DFT results

Calculations on a surface Hf atom (bonded to 6 O, and to N of the adsorbate; 3.0 Å below the adsorbate-free surface's top heavy atom) beside reacted Hf(NMe2)4 (turned into C8H25HfN4 (with H from the slab, on Hf and O)) on amorphous HfO2 with 6.7 OH per nm² (coverage 0.84 per nm²) with r2SCAN+rVV10 (remark: one small patch, and a learned potential made the glass; other products may be lower) yield a minimum bond distance r_min(Hf–O) of 2.05 Å, a longest Hf-O bond distance of 2.22 Å and a distance from surface Hf to the bonded N atom of the adsorbate of 2.42 Å.